Calculated properties

Within the learned potential PET-MAD, at its own relaxed structure and not DFT's, NaCuGa [Imma] is found to have a MLIP-relaxed volume of 16.74 Å³/atom, a formation energy calculated with a machine-learned force field (MLFF) of -0.046 eV/atom and an energy relative to competing phases (MLIP) of 84 meV per atom.